A P-for-N substitution in wurtzite GaN was studied in DD-RSH-CAM (remark: this charge state isn't settled), where its distance from the P atom to its nearest neighbour, Ga (charge 0) equals 2.19 Å and its displacement of the P atom from the lattice site (charge 0) equals 0.04 Å.